Calculated properties

WTiO4 (Pmc21); r2SCAN+rVV10 (remark: doubtful: it includes the strain energy of another functional's geometry); E_f: -2.42 eV atom⁻¹
Ta2CrFe3 (R-3m); SevenNet-l3i5 (machine-learned potential); E_f: -0.21 eV atom⁻¹
HfFe5B2 (Immm); DFT-r2SCAN; E_f: -0.29 eV atom⁻¹
Hf4MoGe3 (I4/mcm); OFR2 (remark: doubtful: it includes the strain energy of another functional's geometry); E_f: -0.62 eV atom⁻¹
Ta5Cu4Ge4 (I4/m); DFT-PBEsol; E_f: -0.30 eV atom⁻¹
CdI2-type titanium(IV) telluride; r2SCAN+D3(BJ); E_f: -0.83 eV atom⁻¹ [experiment: formation enthalpy = -50.9 kcal/mol]
ordered W0.2Mo0.8Rh (P4/mmm); DFT-HSE06; E_f: -0.23 eV atom⁻¹
Ni3Cu2Al3 (P-1); DFT-PBEsol; E_f: -0.41 eV atom⁻¹